amorphous In-Zn-O with In:Zn = 5:1, In atom (bonded to 5 O; 3.58 Å from the defect) at interstitial H (charge +1; as a hydroxyl; nearest metals Zn at 2.4 Å, In at 2.6 Å, In at 2.7 Å, In at 3.0 Å and In at 3.1 Å) / LAK on r2SCAN geometries (remark: such values missed their lab check, which had only other elements; a learned potential made the glass; the sign means little, as η is near 1) / nuclear quadrupole interaction constant C_Q(¹¹⁵In) 180 MHz
amorphous In-Ga-O with In:Ga = 2:1, In atom (bonded to 7 O; 2.80 Å from the defect) at interstitial H (charge +1; as a hydroxyl; nearest metals In at 2.3 Å, In at 2.5 Å, In at 2.8 Å, In at 2.8 Å and In at 2.8 Å) / LAK on r2SCAN geometries (remark: such values missed their lab check, which had only other elements; a learned potential made the glass) / nuclear quadrupole interaction constant C_Q(¹¹⁵In) 242 MHz
a-InGaZnO (In:Ga:Zn = 3:1:1), In atom (bonded to 5 O; to 6 O without the defect; 3.96 Å from the defect) at interstitial H (charge -1; as a hydroxyl; nearest metals Ga at 2.6 Å, Ga at 2.7 Å, In at 2.7 Å, In at 2.8 Å and In at 3.2 Å) / HSE06 on r2SCAN geometries (remark: such values missed their lab check, which had only other elements; a learned potential made the glass; metals trap two of the electrons, and in HSE06 such forms are almost never as stable as charge +1) / nuclear quadrupole interaction constant C_Q(¹¹⁵In) -357 MHz
amorphous In-Zn oxide (In:Zn = 2:1), In atom (bonded to 4 O and 1 H; to 5 O without the defect; 1.91 Å from the defect) at interstitial H (charge -1; as H on metal; nearest metals In at 1.8 Å, In at 1.9 Å, In at 3.0 Å, In at 3.4 Å and Zn at 3.7 Å) / LAK on r2SCAN geometries (remark: such values missed their lab check, which had only other elements; a learned potential made the glass; usually not the lowest form at this charge; includes a lasting rearrangement of the glass) / nuclear quadrupole interaction constant C_Q(¹¹⁵In) 98 MHz